PET-OMat-S (machine-learned potential) predicts that Li4SrPb3N4 (space group I-42m) (remark: doubtful: the cell and its end members may not have kept one structure) has an enthalpy of mixing ΔH_mix from the P42/mmc end members LiSrN and LiPbN of -14.28 meV atom⁻¹. DFT-LDA gives Li2SrPbN2 (space group Fmmm) (remark: doubtful: it includes the strain energy of another functional's geometry) an enthalpy of mixing ΔH_mix from the P42/mmc end members LiSrN and LiPbN of -14.70 meV atom⁻¹. DFT (PBE) predicts that tetragonal Li4N4PbSr3 (space group I-42m, #121) (remark: doubtful: the cell and its end members may not have kept one structure) has an enthalpy of mixing ΔH_mix from the P42/mmc end members LiSrN and LiPbN of -20.53 meV atom⁻¹.